Relaxed structures from a DFT study of Al(CH3) adsorbed on Al-terminated Al3Ta(110) precovered with 17.2 Al per nm²

They can include metastable forms and reference structures, such as a clean host or a free molecule. Learned potentials proposed many of the starting structures, and made any amorphous part.

A slab (Al91CH3Ta18), relaxed in rev-vdW-DF2 with the first 48 atoms held:
113
Lattice="10.8783 0 0 -2.7196 12.8247 0 0 0 27.5" pbc="T T F"
Al 1.36 2.138 6
Al 4.079 2.138 6
Al 6.799 2.138 6
Al 9.518 2.138 6
Al -1.36 6.412 6
Al 1.36 6.412 6
Al 4.079 6.412 6
Al 6.799 6.412 6
Al -1.36 10.687 6
Al 1.36 10.687 6
Al 4.079 10.687 6
Al 6.799 10.687 6
Al 0 0 7.36
Ta 2.72 0 7.36
Al 5.439 0 7.36
Ta 8.159 0 7.36
Ta 0 4.275 7.36
Al 2.72 4.275 7.36
Ta 5.439 4.275 7.36
Al 8.159 4.275 7.36
Al 0 8.55 7.36
Ta 2.72 8.55 7.36
Al 5.439 8.55 7.36
Ta 8.159 8.55 7.36
Al 1.36 2.138 8.72
Al 4.079 2.138 8.72
Al 6.799 2.138 8.72
Al 9.518 2.138 8.72
Al -1.36 6.412 8.72
Al 1.36 6.412 8.72
Al 4.079 6.412 8.72
Al 6.799 6.412 8.72
Al -1.36 10.687 8.72
Al 1.36 10.687 8.72
Al 4.079 10.687 8.72
Al 6.799 10.687 8.72
Ta 0 0 10.079
Al 2.72 0 10.079
Ta 5.439 0 10.079
Al 8.159 0 10.079
Al 0 4.275 10.079
Ta 2.72 4.275 10.079
Al 5.439 4.275 10.079
Ta 8.159 4.275 10.079
Ta 0 8.55 10.079
Al 2.72 8.55 10.079
Ta 5.439 8.55 10.079
Al 8.159 8.55 10.079
Al 4.076 2.137 11.447
Al 6.798 2.137 11.442
Al 9.521 2.138 11.447
Al 1.364 6.407 11.434
Al 4.079 6.412 11.437
Al 6.798 6.412 11.438
Al 9.517 6.407 11.432
Al -1.363 10.692 11.433
Al 1.362 10.693 11.432
Al 4.08 10.688 11.438
Al 6.799 10.688 11.438
Al 1.36 2.138 11.451
Ta 8.16 0 12.742
Ta 5.437 4.275 12.742
Ta 8.156 8.549 12.732
Ta 2.723 8.551 12.729
Ta 0.001 4.289 12.771
Al 0.001 8.55 12.833
Ta -0.001 12.81 12.771
Al -0.004 0.018 12.947
Al 5.443 0.012 12.943
Al 2.723 4.258 12.949
Al 8.153 4.262 12.941
Al 5.439 8.55 12.931
Al 1.359 2.138 14.204
Al 4.074 2.129 14.191
Al 6.798 2.136 14.177
Al 9.521 2.146 14.191
Al 1.364 6.423 14.155
Al 4.084 6.405 14.16
Al 6.792 6.404 14.168
Al 9.512 6.42 14.15
Al -1.366 10.679 14.152
Al 1.365 10.677 14.154
Al 4.084 10.694 14.166
Al 6.792 10.695 14.161
Al 2.774 8.542 15.533
Al -0.005 8.55 15.535
Al 8.101 8.558 15.539
Al 8.162 0.009 15.565
Al -0.001 4.304 15.618
Al 5.426 4.264 15.565
Al -0.004 12.798 15.618
Al -0.008 0.038 15.9
Al 5.443 -0.001 15.888
Al 2.718 4.248 15.909
Al 8.144 4.264 15.88
Al 5.439 8.549 15.85
Al 1.397 6.478 16.946
Al 9.473 6.467 16.936
Al -1.404 10.645 16.933
Al 1.398 10.61 16.948
Al 1.356 2.14 17.011
Al 4.079 2.119 17.005
Al 6.794 2.134 17.003
Al 9.51 2.156 17.007
Al 4.088 6.415 16.97
Al 6.781 6.42 16.98
Al 4.093 10.673 16.98
Al 6.786 10.689 16.97
Al -0.02 8.55 18.253
C -0.156 8.55 20.223
H -1.215 8.554 20.526
H 0.319 7.654 20.65
H 0.326 9.441 20.651

A slab (Al91CH3Ta18), relaxed in rev-vdW-DF2 with the first 48 atoms held:
113
Lattice="10.8783 0 0 -2.7196 12.8247 0 0 0 27.5" pbc="T T F"
Al 1.36 2.138 6
Al 4.079 2.138 6
Al 6.799 2.138 6
Al 9.518 2.138 6
Al -1.36 6.412 6
Al 1.36 6.412 6
Al 4.079 6.412 6
Al 6.799 6.412 6
Al -1.36 10.687 6
Al 1.36 10.687 6
Al 4.079 10.687 6
Al 6.799 10.687 6
Al 0 0 7.36
Ta 2.72 0 7.36
Al 5.439 0 7.36
Ta 8.159 0 7.36
Ta 0 4.275 7.36
Al 2.72 4.275 7.36
Ta 5.439 4.275 7.36
Al 8.159 4.275 7.36
Al 0 8.55 7.36
Ta 2.72 8.55 7.36
Al 5.439 8.55 7.36
Ta 8.159 8.55 7.36
Al 1.36 2.138 8.72
Al 4.079 2.138 8.72
Al 6.799 2.138 8.72
Al 9.518 2.138 8.72
Al -1.36 6.412 8.72
Al 1.36 6.412 8.72
Al 4.079 6.412 8.72
Al 6.799 6.412 8.72
Al -1.36 10.687 8.72
Al 1.36 10.687 8.72
Al 4.079 10.687 8.72
Al 6.799 10.687 8.72
Ta 0 0 10.079
Al 2.72 0 10.079
Ta 5.439 0 10.079
Al 8.159 0 10.079
Al 0 4.275 10.079
Ta 2.72 4.275 10.079
Al 5.439 4.275 10.079
Ta 8.159 4.275 10.079
Ta 0 8.55 10.079
Al 2.72 8.55 10.079
Ta 5.439 8.55 10.079
Al 8.159 8.55 10.079
Al 1.36 2.137 11.429
Al 4.08 2.138 11.442
Al 6.796 2.135 11.437
Al 9.519 2.135 11.443
Al -1.358 6.412 11.439
Al 1.361 6.412 11.444
Al 4.079 6.413 11.44
Al 6.799 6.413 11.438
Al -1.359 10.686 11.429
Al 1.362 10.688 11.441
Al 4.076 10.691 11.437
Al 6.799 10.688 11.442
Ta 2.718 -0.001 12.71
Ta 0.003 4.271 12.741
Ta 5.441 4.274 12.748
Ta 2.723 8.554 12.748
Ta 8.161 8.55 12.741
Ta 8.152 -0.001 12.764
Al 0.006 -0.001 12.93
Al 2.723 4.276 12.939
Al 8.161 4.276 12.926
Al 0.004 8.548 12.939
Al 5.44 8.549 12.924
Al 5.431 0.001 12.954
Al 1.347 2.161 14.142
Al -1.373 10.663 14.145
Al 4.079 2.119 14.188
Al 9.507 2.143 14.185
Al 6.794 2.151 14.155
Al -1.353 6.409 14.166
Al 1.361 6.412 14.175
Al 4.081 6.41 14.167
Al 6.807 6.418 14.167
Al 1.356 10.703 14.185
Al 4.075 10.676 14.156
Al 6.79 10.679 14.183
Al 2.536 -0.001 15.394
Al 8.03 0 15.584
Al 0.01 4.3 15.571
Al 5.479 4.333 15.558
Al 2.756 8.498 15.564
Al 8.168 8.518 15.564
Al 2.724 4.329 15.827
Al 8.191 4.312 15.832
Al 0.008 8.498 15.825
Al 5.465 8.511 15.835
Al 8.001 12.816 15.869
Al 5.322 0.011 16.042
Al 1.342 2.144 16.927
Al -1.375 10.674 16.932
Al 6.842 2.194 16.959
Al 9.515 2.172 16.992
Al 4.137 2.313 16.965
Al -1.345 6.41 16.996
Al 1.373 6.411 16.995
Al 4.098 6.416 16.994
Al 6.818 6.411 16.998
Al 1.416 10.525 16.959
Al 4.116 10.636 16.957
Al 6.79 10.645 16.994
Al 3.109 0.009 17.963
C 0.022 12.818 19.907
H -1.062 12.795 20.088
H 3.158 0.897 20.377
H 0.476 11.93 20.37
